DFT results

| Formula | System | Theory | Remark | C_Q (e²qQ/h) of ¹¹⁵In [MHz] |
|---|---|---|---|---|
| amorphous InGaZnO4 | In atom (bonded to 5 O; 3.77 Å from the defect) at an O vacancy (charge 0; the missing O was bonded to 1 In, 1 Ga and 1 Zn; nearest metals Ga at 1.8 Å, In at 2.1 Å, Zn at 2.4 Å, Ga at 2.8 Å and Ga at 3.2 Å) | LAK on r²SCAN geometries | such values missed their lab check, which had only other elements; a learned potential made the glass; it may ionize in a larger cell | 115 |